Simulation summary

At the PBEsol level, a neutral Al vacancy (site 1 of 2) in InAl3NAs3 in Cm (32-atom cell, from the pure elements) shows an E_f of 3.69 eV.
At the optB88-vdW level, a neutral Si-on-Ti antisite (Si_Ti) in TiNb2TaSi4 (titanium niobium tantalum silicide) in Pmm2, no. 25 (32-atom simulation cell, with respect to the elemental phases) (remark: doubtful: it includes the strain energy of another functional's geometry) shows an E_f of 2.17 eV.
At the LDA level, a neutral Hg-on-Te antisite (site 2 of 2) in Hg3SeTe2 in P3m1 (24-atom cell, from the pure elements) (remark: doubtful: it includes the strain energy of another functional's geometry) shows an E_f of 1.45 eV.
At the PET-MAD-S 1.6 (machine-learned potential) level, a neutral Si vacancy (V_Si) (site 3 of 3) in ordered Si0.5Sn0.5 in Imm2, no. 44 (supercell of 30 atoms, under silicon-rich conditions) shows an E_f of 1.15 eV.
According to LAK, a neutral Fe vacancy (V_Fe) in LaFeSi (lanthanum iron silicide) in P4/nmm, no. 129 (24-atom simulation cell, with respect to the elemental phases) (remark: doubtful: it includes the strain energy of another functional's geometry) has an E_f of 0.64 eV.
At the r²SCAN level, a neutral Sc vacancy (V_Sc) in ScAuGe (scandium gold germanide) in P6_3mc, no. 186 (36-atom simulation cell, with respect to the elemental phases) shows an E_f of 2.56 eV.
According to PBEsol, neutral interstitial P (P_i) in ordered Ta0.25Nb0.75P in P1, no. 1 (24-atom simulation cell, with respect to the elemental phases) has an E_f of 3.42 eV.
According to MACE-MPA-0 (machine-learned potential), a neutral Nb vacancy in TiNbRu4Al2 in P4/mmm (32-atom cell, from the pure elements) has an E_f of 4.39 eV.